## amorphous oxide with a metal composition of In:Ga:Zn = 2:1:1, In atom (bonded to 5 O; to 6 O without the defect; 2.56 Å from the defect) at an O vacancy (charge 0; the missing O was bonded to 4 In; nearest metals In at 1.9 Å, In at 2.2 Å, In at 2.6 Å, In at 2.7 Å and Zn at 3.2 Å)
HSE06 on r2SCAN geometries results
remark: such values missed their lab check, which had only other elements; a learned potential made the glass
quadrupole coupling C_Q of ¹¹⁵In: -92 MHz

## amorphous oxide with a metal composition of In:Ga:Zn = 5:1:3, In atom (bonded to 5 O at 2.09 to 2.21 Å), no defects, quench #1
r2SCAN with semicore states results
remark: such values missed their lab check, which had only other elements; a learned potential made the glass
quadrupole coupling C_Q of ¹¹⁵In: 288 MHz

## amorphous InGaZnO4, In atom (bonded to 5 O; 3.93 Å from the defect) at an O vacancy holding one H (charge -1; as H on metal; the missing O was bonded to 1 In and 2 Ga; nearest metals Ga at 1.5 Å, Zn at 1.6 Å, Zn at 2.3 Å, Ga at 2.5 Å and Ga at 3.0 Å)
LAK on r2SCAN geometries results
remark: such values missed their lab check, which had only other elements; a learned potential made the glass; metals trap two of the electrons, and in HSE06 such forms are almost never as stable as charge +1
quadrupole coupling C_Q of ¹¹⁵In: 209 MHz

## amorphous oxide with a metal composition of In:Ga:Zn = 3:1:1, In atom (bonded to 5 O; 3.10 Å from the defect) at interstitial H (charge -1; as H on metal; nearest metals Zn at 1.7 Å, In at 1.9 Å, Zn at 2.5 Å, Ga at 3.0 Å and In at 3.1 Å)
r2SCAN meta-GGA results
remark: such values missed their lab check, which had only other elements; a learned potential made the glass; usually not the lowest form at this charge
quadrupole coupling C_Q of ¹¹⁵In: -242 MHz
field-gradient asymmetry η: 0.47

## amorphous oxide with a metal composition of In:Ga:Zn = 4:1:1, In atom (bonded to 6 O; 3.60 Å from the defect) at an O vacancy holding two H (charge 0; as two H on metals; the missing O was bonded to 3 In and 1 Zn; nearest metals In at 2.1 Å, In at 2.1 Å, In at 2.1 Å, In at 3.3 Å and In at 3.8 Å)
r2SCAN meta-GGA results
remark: such values missed their lab check, which had only other elements; a learned potential made the glass; includes a lasting rearrangement of the glass
quadrupole coupling C_Q of ¹¹⁵In: 75 MHz
field-gradient asymmetry η: 0.30

## non-crystalline In2O3, In atom (bonded to 5 O at 2.08 to 2.24 Å) (the lower in coupling of 2 such), no defects, quench #3
r2SCAN with semicore states results
remark: such values missed their lab check, which had only other elements; a learned potential made the glass
quadrupole coupling C_Q of ¹¹⁵In: 105 MHz

## amorphous In-Ga oxide (In:Ga = 3:1), In atom (neighbours O at 2.12, 2.14, 2.15, 2.19 and 2.56 Å; H at 1.82 Å; nearest metal In at 3.13 Å; 1.82 Å from the defect) at interstitial H (charge -1; as H on metal; nearest metals In at 1.8 Å, In at 1.9 Å, Ga at 3.1 Å, In at 3.2 Å and In at 3.4 Å)
HSE06 on r2SCAN geometries results
remark: such values missed their lab check, which had only other elements; a learned potential made the glass; usually not the lowest form at this charge; includes a lasting rearrangement of the glass
quadrupole coupling C_Q of ¹¹⁵In: 234 MHz
field-gradient asymmetry η: 0.24

## amorphous ternary oxide containing indium and gallium in a mole ratio of 1 to 1, In atom (bonded to 5 O; to 6 O without the defect; 3.89 Å from the defect) at an O vacancy (charge 0; the missing O was bonded to 4 In; nearest metals In at 1.7 Å, In at 2.1 Å, In at 2.5 Å, In at 2.6 Å and Ga at 3.8 Å)
r2SCAN meta-GGA results
remark: such values missed their lab check, which had only other elements; a learned potential made the glass; includes a lasting rearrangement of the glass
quadrupole coupling C_Q of ¹¹⁵In: 351 MHz
field-gradient asymmetry η: 0.54